Computed values

## ordered Cs<sub>2</sub>Hf<sub>0.5</sub>Zr<sub>0.5</sub>I<sub>0.5</sub>Br<sub>5.5</sub> (#8)
GGA-PBE results
remark: doubtful: it includes the strain energy of another functional's geometry
formation energy from the elements: -2.0 eV/atom

## ordered Ba<sub>0.25</sub>Sr<sub>0.25</sub>Ca<sub>0.5</sub>TiO<sub>3</sub> (#139)
GGA-PBEsol results
remark: doubtful: it includes the strain energy of another functional's geometry
formation energy from the elements: -3.2 eV/atom

## HfO<sub>6</sub>RuSr<sub>2</sub> (#87)
optB88-vdW results
formation energy from the elements: -2.9 eV/atom

## WCo2 (Fd-3m)
rVV10 results
remark: doubtful: it includes the strain energy of another functional's geometry
formation energy from the elements: 0.0 eV/atom

## AlInO<sub>3</sub> (#160)
WC results
remark: doubtful: it includes the strain energy of another functional's geometry
formation energy from the elements: -2.3 eV/atom

## A15 Mo3Pt (Pm-3n)
PET-OMat-S (machine-learned potential) results
formation energy from the elements: -0.1 eV/atom

## Co<sub>5</sub>Fe<sub>6</sub>Ni (#65)
PET-OMat-S (machine-learned potential) results
formation energy from the elements: 0.0 eV/atom

## CdMg3Zn2O6 (P1)
MACE-MPA-0 (machine-learned potential) results
formation energy from the elements: -2.1 eV/atom

## CrGeTe<sub>3</sub> (#148), nanosheet, layer count 1
PET-OMat-S (machine-learned potential) results
remark: doubtful: it includes the strain energy of another functional's geometry
formation energy from the elements: -0.2 eV/atom

## GeSi<sub>3</sub>Sn<sub>2</sub> (#156)
PET-OMat-S (machine-learned potential) results
formation energy from the elements: 0.1 eV/atom

## CoSe (#194)
r²SCAN results
remark: doubtful: it includes the strain energy of another functional's geometry
formation energy from the elements: -0.1 eV/atom
observed: formation enthalpy -14.6 kcal/mol (298 K)

## rock-salt PbSe
GGA-PBE results
formation energy from the elements: -0.6 eV/atom
observed: formation enthalpy -102.9 kJ/mol, or -0.5332 eV/atom (298 K)

## Zr2RuPtNi2Si4 (#21)
WC results
remark: doubtful: it includes the strain energy of another functional's geometry
formation energy from the elements: -0.9 eV/atom

## BrClCu (#8), nanosheet, layer count 1
PET-OMat-S (machine-learned potential) results
remark: doubtful: it includes the strain energy of another functional's geometry
formation energy from the elements: -0.6 eV/atom

## Al<sub>2</sub>BaO<sub>6</sub>Ti (#148)
GGA-PBEsol results
remark: doubtful: it includes the strain energy of another functional's geometry
formation energy from the elements: -3.0 eV/atom

## AlO<sub>3</sub>Sc (#8)
r²SCAN results
remark: doubtful: it includes the strain energy of another functional's geometry
formation energy from the elements: -3.5 eV/atom

## As<sub>2</sub>BiSbSe<sub>3</sub>Te<sub>3</sub>, nanosheet
GGA-PBEsol results
formation energy from the elements: -0.1 eV/atom

## AlF<sub>4</sub>K (#119)
DFT-LDA results
remark: doubtful: it includes the strain energy of another functional's geometry
formation energy from the elements: -3.4 eV/atom

## ordered Al<sub>0.8</sub>In<sub>0.2</sub>P<sub>0.6</sub>Sb<sub>0.4</sub> (#8)
PET-MAD-S 1.6 (machine-learned potential) results
formation energy from the elements: -0.4 eV/atom

## CGe<sub>6</sub>Sn (#8)
SevenNet-l3i5 (machine-learned potential) results
formation energy from the elements: 0.3 eV/atom

## wurtzite AlP (P63mc)
PET-OMAD-S+D3(BJ) (machine-learned potential) results
formation energy from the elements: -0.5 eV/atom
observed: AlP (F-43m): formation enthalpy -0.8628 eV/atom (single crystal, 298 K)

## Co5AgPd (P21/m)
r2SCAN+rVV10 results
remark: doubtful: it includes the strain energy of another functional's geometry
formation energy from the elements: 0.2 eV/atom

## CN<sub>3</sub>Ti<sub>4</sub> (#47)
PET-MAD-S 1.6 (machine-learned potential) results
formation energy from the elements: -1.8 eV/atom

## Ni<sub>2</sub>SbTe<sub>2</sub> (#194), nanosheet, layer count 1
DFT-LDA results
formation energy from the elements: -0.1 eV/atom

## ordered Sb<sub>2</sub>S<sub>1.5</sub>Se<sub>1.5</sub> (#31), nanosheet, layer count 1
SevenNet-0+D3(BJ) (machine-learned potential) results
formation energy from the elements: -0.2 eV/atom

## InGaSb2 (P3m1)
GGA-PBEsol results
formation energy from the elements: -0.1 eV/atom

## C<sub>6</sub>MoSi<sub>2</sub>Ti<sub>3</sub> (#5)
PET-MAD-S 1.6 (machine-learned potential) results
formation energy from the elements: -0.1 eV/atom

## ordered Al<sub>2</sub>Hf<sub>0.5</sub>Zr<sub>0.5</sub>O<sub>5</sub> (#38)
GGA-PBE results
remark: doubtful: it includes the strain energy of another functional's geometry
formation energy from the elements: -3.1 eV/atom

## Cd<sub>5</sub>MgO<sub>6</sub> (#156)
AM05 results
remark: doubtful: it includes the strain energy of another functional's geometry
formation energy from the elements: -1.3 eV/atom

## Cd<sub>2</sub>MgO<sub>6</sub>Zn<sub>3</sub> (#157)
WC results
remark: doubtful: it includes the strain energy of another functional's geometry
formation energy from the elements: -1.5 eV/atom

## AuPbY (#216)
GGA-PBE results
remark: doubtful: it includes the strain energy of another functional's geometry
formation energy from the elements: -0.6 eV/atom

## Sb<sub>2</sub>SeTe<sub>2</sub> (#6)
PBE+D3(BJ) results
formation energy from the elements: -0.2 eV/atom